In1 Sb4 Se7 (#164) was studied in r2SCAN+rVV10, where its density equals 5.98 g/cm³, its energy above competing phases equals 61 meV/atom, its cohesive energy equals 3.03 eV/atom and its states at Fermi level equals 0.50 per eV per atom.
Within DFT-r2SCAN, C3 Ga2 Ta5 (#166) is found to have a density of 13.26 g/cm³, an energy above competing phases of 0 meV/atom, a cohesive energy of 7.44 eV/atom and a states at Fermi level of 0.20 per eV per atom.